Computed values

formula & space group & case & functional & remark & result \\
\hline
cleavage of the Ga-O bond in Ga(OH)2(H2O)-OSi(OH)3 (a model cluster for Ga silicate) by aqueous HF & - & plus 3 explicit H2O, etchant conc. 1 M, route beginning with attachment of the incoming group to the metal & PBE0-D3(BJ)/SMD//B3LYP-D4 & this method missed its lab check; includes the metal's uptake of water; the metal may hold too few waters; forms with a further bridge, which can be much lower, were left out & ΔG(separated reactants → reactant complex) at 25 °C -19.1 kJ mol⁻¹; activation free energy from the separated reactants to the first transition state (Ga–F bond formation) at 25 °C 9.6 kJ mol⁻¹; free energy of intermediate 1 (bond not yet cleaved, new ligand other than water bound to the metal) at 25 °C with respect to the separated reactants -35.5 kJ mol⁻¹; relative Gibbs energy of TS2 (hydrogen transfer, 25 °C, separated reactants as zero) -4.0 kJ mol⁻¹; Gibbs free energy of the second intermediate (bond intact, new non-water ligand on the metal) relative to the separated reactants at 25 °C -12.8 kJ mol⁻¹; Gibbs free energy of TS3 (Ga-O bond cleavage) relative to the separated reactants at 25 °C 0.9 kJ mol⁻¹ \\
orthorhombic perovskite lead(II) zirconate & Pbam, #55 & Co substitutional on Zr (CoZr) & DFT (r2SCAN) & - & Co–O nearest-neighbour bond length for charge +7 1.81 angstrom; off-center distance of the Co dopant, charge state +7 0.19 angstrom; Co–O nearest-neighbour bond length for charge -2 2.06 angstrom; off-center distance of the Co dopant, charge state -2 0.04 angstrom; Co–O nearest-neighbour bond length for charge -5 1.85 angstrom; off-center distance of the Co dopant, charge state -5 1.29 angstrom \\